Computed values

AlN, Ca dopant on an Al site neighboring the H interstitial, charge +1, spin 1/2, about C1 symmetry, nucleus: Al with 4 N at 1.85 to 1.94 Å, 1.94 Å from the atom with the most spin by DD-PBE0 on HSE06 geometries (remark: the isotropic part lacks core polarization) => a_iso(²⁷Al) -22.0 MHz, ²⁷Al anisotropic hyperfine constant b (A∥ = a + 2b) 1.07 MHz